{"formula": "tetragonal TiMnPt6", "sg": "P4/mmm", "xc": "DFT (r2SCAN)", "wavelength (dip in reflectance) [nm]": 420, "reflectance (dip in reflectance) [%]": 61}
{"formula": "LaCdTl", "sg": "P63/mmc", "xc": "DFT (r2SCAN)", "wavelength (dip in reflectance) [nm]": 420, "reflectance (dip in reflectance) [%]": 42}
{"formula": "monoclinic La4SiTe2S", "sg": "P2/m", "xc": "r2SCAN+rVV10", "wavelength (dip in reflectance) [nm]": 580, "reflectance (dip in reflectance) [%]": 25}
{"formula": "rhombohedral TiZn6", "sg": "R-3m", "xc": "DFT (r2SCAN)", "wavelength (dip in reflectance) [nm]": 540, "reflectance (dip in reflectance) [%]": 41}
{"formula": "trigonal SrLaPt2Zn2", "sg": "P-3m1", "xc": "DFT (r2SCAN)", "wavelength (dip in reflectance) [nm]": 480, "reflectance (dip in reflectance) [%]": 42}
{"formula": "Ti6PdGaN2", "sg": "Fm-3m", "xc": "DFT (r2SCAN)", "wavelength (dip in reflectance) [nm]": 420, "reflectance (dip in reflectance) [%]": 37}
{"formula": "Sc2MgIn9", "sg": "P4/mmm", "xc": "DFT (r2SCAN)", "wavelength (dip in reflectance) [nm]": 420, "reflectance (dip in reflectance) [%]": 67}
{"formula": "monoclinic TiTeSe", "sg": "C2/m", "xc": "r2SCAN+rVV10", "wavelength (dip in reflectance) [nm]": 540, "reflectance (dip in reflectance) [%]": 31}
{"formula": "tetragonal CaRuGe", "sg": "P4/nmm", "xc": "DFT (r2SCAN)", "wavelength (dip in reflectance) [nm]": 480, "reflectance (dip in reflectance) [%]": 37}
{"formula": "Sc3IrO", "sg": "R-3c", "xc": "DFT (r2SCAN)", "wavelength (dip in reflectance) [nm]": 590, "reflectance (dip in reflectance) [%]": 35}
{"formula": "cubic Zr3ZnN", "sg": "Pm-3m", "xc": "DFT (r2SCAN)", "wavelength (dip in reflectance) [nm]": 700, "reflectance (dip in reflectance) [%]": 48}
{"formula": "CrMnB4", "sg": "Immm", "xc": "DFT (r2SCAN)", "wavelength (dip in reflectance) [nm]": 550, "reflectance (dip in reflectance) [%]": 46}
{"formula": "Ba2ZnSi", "sg": "P21/m", "xc": "DFT (r2SCAN)", "wavelength (dip in reflectance) [nm]": 600, "reflectance (dip in reflectance) [%]": 37}
{"formula": "tetragonal Hf2FeNi", "sg": "P4/mmm", "xc": "DFT (r2SCAN)", "wavelength (dip in reflectance) [nm]": 440, "reflectance (dip in reflectance) [%]": 42}
{"formula": "orthorhombic Sc3Ir2Zn", "sg": "Cmmm", "xc": "DFT (r2SCAN)", "wavelength (dip in reflectance) [nm]": 390, "reflectance (dip in reflectance) [%]": 34}
{"formula": "rhombohedral Sr2P", "sg": "R-3m", "xc": "r2SCAN+rVV10", "wavelength (dip in reflectance) [nm]": 650, "reflectance (dip in reflectance) [%]": 18}